With PBE0-D3(BJ) on r2SCAN+rVV10 geometries, we obtain for the reaction Si-O + HCl → Si-Cl + H-O of one molecule with one Si-O bond in SiO$_{2}$ glass of ordinary density modelled by the bond-switching method (at one 1.62 Å bond picked for a low transition state, with the attacked Si bonded to 4 O, and the leaving O to 2 Si at an angle of 122° to the bond) (remark: the glass is a bond-switching model; the attacked bond doesn't fully break) a calculated gamma-point energy gap of the simulation cell at the TS geometry of 7.27 eV and a calculated HOMO–LUMO gap of the product cell at Γ of 7.24 eV.

With r2SCAN+rVV10, we obtain for an isolated Ta adatom on Ru(0001) under 1.5% biaxial compressive strain an adatom–Ru bond length (shortest) at the most stable site of 2.38 Å, a height h at the preferred adsorption site, above the top atom of the clean surface of 1.83 Å, a QTAIM (Bader) charge at the minimum-energy site of 0.88 e, an absolute Hirshfeld spin moment of the adatom at its most stable site of 0.00 μ_B and an E$_{hcp}$ − E$_{fcc}$ of -0.444 eV.

Calculations on the $\mathrm{Zr_{Al}}$–$\mathrm{v_{N}}$ complex in AlN (charge -1, spin 1/2, about Cs symmetry, nucleus: N with 4 Al at 1.87 to 1.95 Å, 3.52 Å from the atom with the most spin, mean of 2 alike) with r2SCAN on HSE06 geometries (remark: the sign means little, as η is near 1) yield a ¹⁴N NQCC of 0.26 MHz.

With LAK on r2SCAN geometries, we obtain for an O atom (bonded to 2 Ga and 1 Zn; to 3 Ga and 1 Zn without the defect; 2.59 Å from the defect) at an O vacancy holding two H (charge +2; as one H on metal and a hydroxyl; the missing O was bonded to 2 Ga and 1 Zn; nearest metals Ga at 1.7 Å, Zn at 2.0 Å, Ga at 2.5 Å, Zn at 2.9 Å and Ga at 3.1 Å) in amorphous GaZnO_x (Ga/Zn = 2/1) (remark: such values missed their lab check; a learned potential made the glass; includes a lasting rearrangement of the glass) a ¹⁷O quadrupole coupling C_Q (eQV_zz/h) of 5.03 MHz.

Calculations on a vacant O site near the interface of orthorhombic-phase Hf$_{0.5}$Zr$_{0.5}$O$_{2}$(100) on amorphous SiO$_{2}$ (1.9 Å into the amorphous SiO2 from interface 1) with TASK (remark: one site in one model; a metastable level in HSE06; the defect moves or rebonds away from this site; a nearby site is lower; a lower state of another sort isn't counted; the same calculation in HSE06 missed its lab check) yield a (+2/+1) charge transition level above the VBM of orthorhombic Hf$_{0.5}$Zr$_{0.5}$O$_{2}$ of 3.76 eV.

With LAK with a full core hole on r2SCAN geometries, we obtain for an O atom (of a hydroxyl; neighbours Zn at 1.94 Å (which has 4 O), Zn at 2.03 Å (4 O), Zn at 2.26 Å (4 O); H at 0.983 Å; 0.98 Å from the defect) at interstitial H (charge +1; as a hydroxyl; nearest metals Zn at 2.2 Å, Zn at 2.4 Å, Zn at 2.4 Å, Zn at 2.7 Å and In at 2.7 Å) in amorphous InZnO_x (In/Zn = 1/5) (remark: such values missed their lab check; a learned potential made the glass; includes a lasting rearrangement of the glass) a change in oxygen K-edge X-ray absorption onset energy from that of the same atom without the defect of 1.58 eV and a shift of the intensity-weighted mean energy of the O K-edge absorption vs. the same atom with the defect absent of 0.90 eV.

Calculations on the reaction Ir(CH3C(O)CHC(CH2)O)(acac)* → Ir(acac)* + CH3C(O)CHC(CH2)O* on Ir(100) (acac: acetylacetonate) with harmonic transition-state theory on optB88-vdW//rev-vdW-DF2 (remark: the same calculation in rev-vdW-DF2 missed its lab check on barriers; the barrier may be far too high, as the path may not begin at the reactant's lowest pose) yield a log10 of the forward rate constant in s⁻¹ at 200 °C of 2.8, a log10 of the forward rate constant in s⁻¹ at 300 °C of 4.9, a log10 of the forward rate constant in s⁻¹ at 400 °C of 6.3 and a log10 of the reverse rate constant in s⁻¹ at 300 °C, per site at unit coverages of 4.0.

Calculations on the etch step (*Br)(*O)(*OH)2AlBr2 → the surface without it + AlBr3(g) (AlBr3 leaving; once the site has reacted with 3 HBr) on amorphous Al$_{2}$O$_{3}$ with no adsorbates or capping groups (at the Al that starts bonded to O at 1.86, O at 1.92, O at 1.96, Br at 2.42, Br at 2.60 and Br at 2.65 Å, whose 1.92 Å bond breaks, whose 1.86 Å bond breaks, whose 1.96 Å bond breaks, 1.11 nm² cell) with r2SCAN+rVV10 (remark: one patch of a glass that a learned potential made; the saddle covers only part of the step; the saddle may be that of another motion; charges from the smooth valence density) yield a Bader charge of the reacting Br atom at the transition state of -0.77 e.

Calculations on the $\mathrm{S_{C}}$–$\mathrm{Ti_{Si}}$ complex in 4H-SiC (P6$_{3}$mc) (4H polytype, charge 0, spin 1, on the quasi-cubic site of C and the quasi-cubic site of Si, about C3v symmetry, nucleus: C with 3 Si at 1.81 to 1.83 Å and 1 Ti at 2.06 Å, 2.06 Å from the atom with the most spin, mean of 3 alike) with HSE06 yield an isotropic HFCC for ¹³C of -6.75 MHz, a b(¹³C) (where A∥ = a + 2b) of 1.32 MHz, a spin density integrated over the atom's Voronoi cell of 0.037 electrons, a site-projected net spin of s character (PAW sphere) of -0.002 electrons and a l = 1 component of the spin population in the atom's PAW sphere of -0.001 electrons.

With DD-r2SCAN + one-dimensional multiphonon theory with HSE06 coupling, we obtain for $\mathrm{Pt_{Ge}}$ in rutile GeO$_{2}$ (P4$_{2}$/mnm) (net spin 1 μB at charge +1 and 0 μB at charge 0) (remark: from an extrapolated curve; such values missed their lab check badly, and real capture can be far faster) a hole trapping cross-section at 300 K, direct multiphonon mechanism, trap charge 0 before capture of 7e-15 cm².

Calculations on a Ga atom (neighbours O at 1.82, 1.85 and 1.86 Å; nearest metal Ga at 3.04 Å; 1.89 Å from the defect) with the most spin in its sphere at an O vacancy with one H 2.2 Å away (charge 0; as H on metal; the missing O was bonded to 2 Ga and 1 Zn; the metals nearest to the vacant site are Ga at 1.9 Å, Zn at 2.5 Å, Ga at 2.7 Å, Zn at 3.1 Å and Zn at 3.2 Å) in amorphous indium gallium zinc oxide with an atomic ratio of In:Ga:Zn = 1:1:2 with HSE06 on r2SCAN geometries (remark: not checked against measurements; a learned potential made the glass; this method's Ga and In couplings were 30 to 70% too small in two measured radicals; the isotropic part lacks core polarization; this form is never the stable one in HSE06) yield a ⁶⁹Ga Fermi-contact hyperfine constant of 2113 MHz, a gallium-69 principal hyperfine value of least magnitude of 2036 MHz, a ⁶⁹Ga HFC tensor principal value of intermediate magnitude of 2038 MHz and a principal ⁶⁹Ga hyperfine coupling constant of largest magnitude of 2266 MHz.

Calculations on an O atom (bonded to 1 In, 1 Ga and 1 Zn; 3.28 Å from the defect) at an O vacancy holding two H (charge 0; as two H on metals; the missing O was bonded to 2 In, 1 Ga and 1 Zn; nearest metals In at 2.0 Å, Ga at 2.3 Å, Zn at 2.6 Å, In at 2.6 Å and Zn at 3.5 Å) in low-density amorphous InGaZnO$_{4}$ (4.75 g/cm³) with r2SCAN (remark: not checked against measurements; a learned potential made the glass; includes a lasting rearrangement of the glass; with the core hole its sign may differ) yield an O 1s BE shift (initial state only) vs. mean O BE of the defect-free film of 0.39 eV and a change in the atom's initial-state O 1s binding energy on introducing the defect of 0.06 eV.

Calculations on CHCHCHCHCH adsorbed on Al-terminated Ni2Al3(10-11) with RPBE//rev-vdW-DF2 (remark: the same calculation in rev-vdW-DF2 missed its lab check) yield an E$_{f}$ (vs. CH$_{4}$(g), H$_{2}$(g)) of 6.05 eV.

With LDA on r2SCAN+rVV10 geometries, we obtain for a free-standing (001) film of 6 cation layers cut from polar orthorhombic (Pca21) ZrO2 (polar axis c, 1×2 cell, with 2 × (OH⁻ added on the positive face and H⁺ added on the negative face), doped with 1 N for O and 1 F for O per 53 Å² cell, dopants in the outermost cation layer at the polarization's positive face) (remark: not checked against measurements; includes a lasting rearrangement of the host; sensitive to the arrangement of H) a change in vacuum-level offset upon doping (positive-polarization face minus negative-polarization face) of -0.50 eV.

Calculations on Rh on Y's site in YAG (Y3Al5O12) (Ia-3d) with r2SCAN with HSE06 band edges (remark: less sure for a partly filled d or f shell; the host's gap may be too narrow) yield a (2-/-) level relative to the valence band maximum of 4.69 eV and a (2-/-) level's depth below the conduction band minimum of 1.56 eV.

With r2SCAN+rVV10, we obtain for NH$_{2}$ adsorbed on the clean Nb(110) surface (coverage 0.81 per nm², intact) (remark: this method missed its lab check) a binding energy to the surface (negative if bound) of -3.99 eV.

With rev-vdW-DF2, we obtain for a bilayer of H-MoSTe (S-Mo-Te from the bottom) in AbA AbA stacking (sites lettered from the bottom, anions in capitals) (remark: not checked against measurements; rough, as the gap is nearly or fully closed; sensitive to the choice of valence shells) a relative energy with respect to AbA BcB stacking of 90.91 meV per unit cell and a van der Waals gap (distance between facing atomic planes) of 3.823 Å.

Calculations on the reaction Sc(Me-amd)Cp2* + H* → Sc(Me-amd)(Cp)* + CpH* on Al/Sc-terminated Al3Sc(111) precovered with 6.9 H per nm² (2.03 nm² cell, Me-amd: N,N'-dimethylacetamidinate) with rev-vdW-DF2 (remark: this method missed its lab check on clean surfaces' barriers; the layer rearranges into a higher form than its reference, and a lower one may exist; the search may have missed a lower arrangement of the layer; the barrier may be too low, as DFT didn't follow the whole path; DFT didn't follow the whole path; the saddle is mainly another motion than the bond's breaking) yield an energy barrier measured from the isolated adsorbed reactants of 1.58 eV.

Calculations on the reactant complex of the gas-phase ligand exchange ScHCl2 + SiH4 → ScH2Cl + SiH3Cl (singlet) with ωB97X-D3(BJ) yield a length of the Sc–Cl bond that is cleaved in the reaction of 2.29 Å, a MBO of the Sc–Cl bond that breaks in the reaction of 1.03, a length of the Si–H bond that is cleaved in the reaction of 1.52 Å, a MBO of the Si–H bond that breaks in the reaction of 0.72, a r(Sc–H) for the bond made in the reaction of 2.09 Å and a Mayer bond order of the new Sc–H bond made by the reaction of 0.23.

Calculations on the reaction C6H6* → CHCHCHCHCHCH* on Rh(100) with harmonic transition-state theory on r2SCAN+rVV10//rev-vdW-DF2 (remark: the same calculation in rev-vdW-DF2 missed its lab check on barriers) yield a log10 of the forward rate constant in s⁻¹ at 200 °C of -3.8, a log10 of the forward rate constant in s⁻¹ at 300 °C of -0.9, a log10 of the forward rate constant in s⁻¹ at 400 °C of 1.1, a log10(k_−1/s⁻¹), reverse step, T = 300 °C of 5.0 and a log10 of the probability of reaction per surface impingement from the gas at 300 °C of 0.0.

With RPBE//r2SCAN+rVV10, we obtain for the etch reaction LaCl3(s) + 3 C2H6(g) → La(C2H5)3(g) + 3 HCl(g) of solid LaCl$_{3}$ (P63/m) (remark: only r2SCAN+rVV10 has a lab check's verdict) an overall reaction energy per removed atom of 9.64 eV.

Calculations on a Si vacancy containing 3 H atoms close to the interface between Si$_{3}$N$_{4}$ and the underlying Si(001) (3.8 Å into the Si from interface 1) with r2SCAN (remark: one site in one model; not checked against measurements) yield a −ΔE for the capture of 3 free H atoms, with q = +1 before and after capture of 9.13 eV.

Calculations on the reaction of gaseous Pt(CH$_{3}$)$_{2}$(cod) with GeH$_{4}$ to give PtH(CH$_{3}$)(cod) and GeH$_{3}$CH$_{3}$ (cod: 1,5-cyclooctadiene) with PW6B95-D3(BJ)//ωB97X-D3(BJ) (remark: not checked against measurements) yield a Δ$_{r}$H(298 K) of -22.3 kJ mol⁻¹.

With r2SCAN+rVV10, we obtain for an N dangling bond (backed by two Si) near the interface of Si$_{3}$N$_{4}$ on the polar faces of Al$_{0.25}$Ga$_{0.75}$N (3.3 Å into the amorphous Si3N4 from interface 2, the N face, (000-1), of Al0.25Ga0.75N against Si3N4, total charge 0, reaction: N• + H2 → N-H + H) (remark: one path at one site in one model; not checked against measurements) a ΔE(∞), reactants and products each at infinite separation of 0.37 eV.

With r2SCAN, we obtain for an O atom (bonded to 2 Ga and 1 Zn; 2.84 Å from the defect) at an O vacancy (charge 0; the missing O was bonded to 3 Ga; nearest metals Ga at 1.5 Å, Ga at 1.7 Å, Ga at 2.5 Å, Ga at 3.3 Å and Ga at 3.5 Å) in amorphous indium gallium zinc oxide with an atomic ratio of In:Ga:Zn = 1:4:1 (remark: not checked against measurements; a learned potential made the glass; with the core hole its sign may differ) an O 1s BE shift (initial state only) vs. mean O BE of the defect-free film of -0.42 eV and a change in the atom's initial-state O 1s binding energy on introducing the defect of 0.12 eV.

With PBE0-D3(BJ)//ωB97X-D3(BJ), we obtain for the gas-phase silylation Cu(hfac)(cod) + SiH4 → Cu(SiH3)(cod) + Hhfac (Hhfac: hexafluoroacetylacetone (enol), cod: 1,5-cyclooctadiene, hfac: hexafluoroacetylacetonate) (remark: not checked against measurements; the saddle lies below the separated products) a Δ‡H at 298 K (singlet PES, referenced to separated reactants) of 103.7 kJ mol⁻¹.

With harmonic transition-state theory on optB88-vdW//rev-vdW-DF2, we obtain for the reaction Al(EtCp)(CH3)2* → Al(CH3)2* + (EtCp)* on Al/Ir-terminated IrAl(110) (remark: the same calculation in rev-vdW-DF2 missed its lab check on barriers; an adsorbate's ring lies on the surface, and has nearly left its metal) a log10 of the forward rate constant in s⁻¹ at 200 °C of 8.9, a log10 of the forward rate constant in s⁻¹ at 300 °C of 9.7 and a log10 of the forward rate constant in s⁻¹ at 400 °C of 10.3.

Calculations on a recoiling W atom in WS2 (2H polytype, bonded to 6 S, 150-atom cell at 0 K, at r2SCAN+rVV10's lattice, kicked about 3° off [-1010], 38° from pointing at a bonded neighbour, on a line that passes 1.5 Å from the S atom 1.9 Å ahead) with r2SCAN molecular dynamics (remark: may be off, as a trajectory didn't conserve energy well) yield a maximum displacement of the primary knock-on atom after a recoil of 32.6 eV of 4.02 Å.

Calculations on gaseous SiCl3(NHMe) (name: trichloro(methylamino)silane) with G0W0@ωB97X-D3(BJ)//ωB97X-D3(BJ) yield an E$_{B}$ of occupied level 1 (numbered from the HOMO, degenerate levels grouped) of 10.1 eV, an E$_{B}$ of occupied level 2 (numbered from the HOMO, degenerate levels grouped) of 11.7 eV, an E$_{B}$ of occupied level 3 (numbered from the HOMO, degenerate levels grouped) of 12.1 eV, an E$_{B}$ of occupied level 4 (numbered from the HOMO, degenerate levels grouped) of 12.6 eV, an E$_{B}$ of occupied level 5 (numbered from the HOMO, degenerate levels grouped) of 12.8 eV and an E$_{B}$ of occupied level 6 (numbered from the HOMO, degenerate levels grouped) of 14.0 eV.

With r2SCAN, we obtain for an O atom (bonded to 1 In and 3 Zn; 3.85 Å from the defect) at interstitial H (charge -1; as a hydroxyl; nearest metals Zn at 2.5 Å, In at 2.8 Å, In at 3.0 Å, In at 3.1 Å and Zn at 3.2 Å) in amorphous indium gallium zinc oxide with an atomic ratio of In:Ga:Zn = 2:1:2 (remark: not checked against measurements; a learned potential made the glass; metals trap two of the electrons, and in HSE06 such forms are almost never as stable as charge +1; without the cell's charged background, about 0.2 eV higher per unit of positive charge; with the core hole its sign may differ) an O 1s BE shift (initial state only) vs. mean O BE of the defect-free film of -0.28 eV and a change in the atom's initial-state O 1s binding energy on introducing the defect of -0.14 eV.

With PBEsol on HSE06 geometries, we obtain for the $\mathrm{Ti_{Hf}}$–$\mathrm{O_{i}}$ complex in monoclinic HfO$_{2}$ (charge -1, spin 1/2, about C1 symmetry, nucleus: Hf with 7 O at 2.05 to 2.25 Å, 3.16 Å from the atom with the most spin) (remark: this charge is never the stable one) a spin density integrated over the atom's Voronoi cell of -0.004 electrons.

Calculations on gaseous CoCp(PF3) (name: (cyclopentadienyl)(trifluorophosphine)cobalt) with G0W0@ωB97X-D3(BJ)//ωB97X-D3(BJ) (remark: not checked against measurements) yield an E$_{B}$ of occupied level 1 (numbered from the HOMO, degenerate levels grouped) of 7.8 eV, an E$_{B}$ of occupied level 2 (numbered from the HOMO, degenerate levels grouped) of 7.8 eV, an E$_{B}$ of occupied level 3 (numbered from the HOMO, degenerate levels grouped) of 8.0 eV, an E$_{B}$ of occupied level 4 (numbered from the HOMO, degenerate levels grouped) of 8.1 eV, an E$_{B}$ of occupied level 5 (numbered from the HOMO, degenerate levels grouped) of 8.7 eV and an E$_{B}$ of occupied level 6 (numbered from the HOMO, degenerate levels grouped) of 8.7 eV.